Simulation summary

| Crystal | Space group | Functional | g(E_F) [per eV per atom] |
|---|---|---|---|
| Al₄GaFe₁₅ | P4/mmm | r2SCAN | 0.39 |